At the r²SCAN-D4//rev-vdW-DF2 level, the reaction VF₅(cr) = VF₅(g) (chain structure, space group Pnma, 8 formula units per primitive cell) (remark: the same calculation in rev-vdW-DF2 missed its lab check on differences between like compounds) shows a heat of sublimation at 298 K of 49.6 kJ/mol.
According to r²SCAN-D4//rev-vdW-DF2, solid Mn(C14H23)2 (C14H23 has SMILES CC(C)c1cc(C(C)C)c(C(C)C)[cH-]1) (molecular crystal, sp. gr. P1̄, Z(primitive) = 1) (remark: the same calculation in rev-vdW-DF2 missed its lab check on differences between like compounds) has a heat of sublimation at 298 K of 123.9 kJ/mol.